DFT results

formula	case	theory	remark	result
non-crystalline In-Zn oxide of metal composition In:Zn = 1:3	O atom (bonded to 4 Zn at 1.94 to 2.04 Å), defect-free, quenched sample 7	LAK on r2SCAN geometries	such values missed their lab check; a learned potential made the glass	quadrupole coupling C_Q of ¹⁷O -1.53 MHz
amorphous In-Ga-Zn-O (In:Ga:Zn = 2:3:1)	O atom (bonded to 1 In, 1 Ga and 2 Zn; 3.37 Å from the defect) at an O vacancy holding one H (charge +1; as H on metal; the missing O was bonded to 1 In, 1 Ga and 1 Zn; nearest metals In at 1.7 Å, Zn at 2.1 Å, Ga at 2.4 Å, In at 3.2 Å and In at 3.4 Å)	r2SCAN	such values missed their lab check; a learned potential made the glass; includes a lasting rearrangement of the glass; the sign means little, as η is near 1	quadrupole coupling C_Q of ¹⁷O -2.21 MHz; field-gradient asymmetry η 0.94
non-crystalline Ga-Zn oxide of metal composition Ga:Zn = 2:1	O atom (bonded to 2 Ga and 1 Zn at 1.89 to 1.90 Å), defect-free, quenched sample 8	LAK on r2SCAN geometries	such values missed their lab check; a learned potential made the glass	quadrupole coupling C_Q of ¹⁷O 5.38 MHz
amorphous Ga-Zn oxide (Ga:Zn = 1:2)	O atom (bonded to 2 Ga and 1 Zn; 1.89 Å from the defect) at interstitial H (charge +1; as a hydroxyl; nearest metals Zn at 2.3 Å, Zn at 2.4 Å, Ga at 2.5 Å, Zn at 2.5 Å and Zn at 2.5 Å)	r2SCAN	such values missed their lab check; a learned potential made the glass	quadrupole coupling C_Q of ¹⁷O 5.42 MHz; field-gradient asymmetry η 0.30
amorphous In-Ga-Zn-O (In:Ga:Zn = 3:1:1)	O atom (neighbours Zn at 1.94 Å (which has 3 O), Zn at 2.10 Å (4 O), In at 2.11 Å (5 O), In at 2.12 Å (5 O); 3.13 Å from the defect) at an O vacancy holding one H (charge +1; as H on metal; the missing O was bonded to 3 In and 1 Zn; nearest metals In at 2.1 Å, In at 2.2 Å, Zn at 2.6 Å, In at 2.7 Å and Zn at 2.9 Å)	LAK on r2SCAN geometries	such values missed their lab check; a learned potential made the glass	quadrupole coupling C_Q of ¹⁷O -2.28 MHz; field-gradient asymmetry η 0.55
amorphous In-Ga oxide (In:Ga = 3:1)	O atom (bonded to 3 In and 1 Ga; 2.78 Å from the defect) at an O vacancy holding one H (charge +1; as H on metal; the missing O was bonded to 3 In; nearest metals In at 2.2 Å, In at 2.5 Å, In at 2.6 Å, In at 2.8 Å and Ga at 3.0 Å)	r2SCAN	such values missed their lab check; a learned potential made the glass	quadrupole coupling C_Q of ¹⁷O 2.62 MHz; field-gradient asymmetry η 0.66
amorphous In-Ga-Zn-O (In:Ga:Zn = 2:1:2)	O atom (bonded to 1 In, 1 Ga and 2 Zn; 3.36 Å from the defect) at an O vacancy holding one H (charge +1; as H on metal; the missing O was bonded to 2 In and 1 Zn; nearest metals In at 2.1 Å, Zn at 2.5 Å, Zn at 2.6 Å, In at 2.7 Å and Zn at 3.2 Å)	r2SCAN	such values missed their lab check; a learned potential made the glass	quadrupole coupling C_Q of ¹⁷O 1.93 MHz; field-gradient asymmetry η 0.26
amorphous In-Ga oxide (In:Ga = 2:1)	O atom (bonded to 4 In; 3.66 Å from the defect) at interstitial H (charge -1; as a hydroxyl; nearest metals Ga at 2.5 Å, In at 2.7 Å, In at 2.8 Å, In at 3.0 Å and In at 3.1 Å)	HSE06 on r2SCAN geometries	such values missed their lab check; a learned potential made the glass; it may ionize in a larger cell; metals trap two of the electrons, and in HSE06 such forms are almost never as stable as charge +1; includes a lasting rearrangement of the glass	quadrupole coupling C_Q of ¹⁷O 1.87 MHz